Computed values

According to r2SCAN molecular dynamics, one impact of a neutral 5 eV Cl atom on Si(100)-(2×1), with one Cl on each dimer atom (incident along the normal, on a line that passes 1.91 Å from Si 1.2 Å below the top and 0.14 Å from Si 2.5 Å below the top, slab at 0 K, depths below the host's highest atom, negative above it) (remark: one trajectory, not a mean) has a ΔE<sub>pot</sub> at 299.7 fs of 1.78 eV.
According to r2SCAN molecular dynamics, the recoil ejection of GeH from the surface of H-terminated Si<sub>0.5</sub>Ge<sub>0.5</sub>(100)-(2×1) (one H per dimer atom) (kick 50° from the outward normal at a random open azimuth to the group GeH as a whole, which has 2 Ge-Ge and 1 Ge-Si bonds to the surface and whose Ge lies 1.45 Å below the highest atom, 1.22 nm² cell at 0 K, one trajectory after a recoil of 9.039 eV) has a ΔE<sub>pot</sub> at 205.89 fs of 6.06 eV, a ΔE<sub>pot</sub> at 269.44 fs of 6.34 eV and a ΔE<sub>pot</sub> at 344.25 fs of 6.50 eV.